Computed values

crystal & system & method & remark & result \\
\hline
H at the coincidence-site interface joining Rh(111) to TiN(001) & one solute atom per 1.00 nm², matched at 16:11 surface cells, rotated by 4.3°, TiN strained by 2.4% and -0.8% & DFT (PBEsol) & not checked against measurements; an idealized interface, with no sites tried inside the TiN & segregation energy from an interstitial site in bulk Rh (negative if bound) (most stable site) -0.26 eV \\
O at the Σ3 symmetric tilt boundary with (111) boundary plane and [1-10] tilt axis in fcc Rh & substituting for Rh 1.9 Å from the boundary plane, one solute atom per 0.75 nm² & r2SCAN meta-GGA & this method missed its lab check; the solute relaxes over 1 Å off that site & segregation energy from an interstitial site in bulk Rh (negative if bound) 0.22 eV \\
interfacial H in the Rh(111)/Ta-TaN(0001) coincidence interface (Ta-terminated TaN, WC structure type) & one solute atom per 1.00 nm², matched at 16:13 surface cells, rotated by 13.9°, TaN strained by 1.5% and 1.5% & DFT (PBEsol) & not checked against measurements; an idealized interface, with no sites tried inside the TaN & segregation energy from an interstitial site in bulk Rh (negative if bound) (most stable site) -0.34 eV \\
C at the coincidence interface of Rh(111) with two sheets of graphene & substituting for Rh 2.4 Å from the interface plane, one solute atom per 0.81 nm², matched at 13:16 surface cells, rotated by 13.9°, graphene strained by -1.6% and -1.6% & r2SCAN+rVV10 & not checked against measurements; an idealized interface, with no sites tried inside the graphene; the solute relaxes over 1 Å off that site & segregation energy from an interstitial site in bulk Rh (negative if bound) 0.56 eV \\
coherent Rh(111)/Ru(0001) interface doped with N & one solute atom per 0.75 nm², matched at 1:1 surface cells, rotated by 0°, Ru strained by -0.6% and -0.6% & DFT (PBEsol) & not checked against measurements; an idealized interface, with no sites tried inside the Ru & segregation energy from an interstitial site in bulk Rh (negative if bound) (most stable site) -0.12 eV \\
Rh(111)/Si-terminated 3C-SiC(111) coincidence interface containing B & one solute atom per 0.75 nm², matched at 4:3 surface cells, rotated by 30°, SiC strained by 0.7% and 0.7% & DFT (PBEsol) & not checked against measurements; an idealized interface, with no sites tried inside the SiC & segregation energy from an interstitial site in bulk Rh (negative if bound) (most stable site) -0.27 eV \\